1. interface-adjacent As vacancy in the Al2O3/In0.5Ga0.5As(001) heterostructure with a cation-terminated In0.5Ga0.5As surface, cation-terminated In0.5Ga0.5As(001)/Al2O3, lower face, interface 2, 4.8 Å inside the In0.5Ga0.5As, 2 Ga + 2 In site coordination: HSE (remark: one site in one model; one charge is only metastable; includes a wider rearrangement of the stack; this method missed its lab check; includes rebonding) ε_vert(-1→-2) − E_VBM(In0.5Ga0.5As) 1.37 eV, Franck-Condon relaxation energy in charge state -2 after the vertical transition from -1 0.17 eV, ε_vert(-2→-1) − E_VBM(In0.5Ga0.5As) 0.70 eV, Franck-Condon relaxation energy in charge state -1 after the vertical transition from -2 0.50 eV, 1D configuration coordinate offset ΔQ, charge states -1/-2 12.4 amu^½ Å